Simulation summary

Calculations on 2L WS2 (R-type, AbA BcB → AbA CaC sliding) (at -2% biaxial strain, sites lettered from the bottom, anions in capitals) with r²SCAN+rVV10 (remark: not checked against measurements) yield a τ_max for interlayer sliding of 425 MPa, a monolayer C11^2D of 183.8 N/m and a monolayer C12^2D of 39.7 N/m.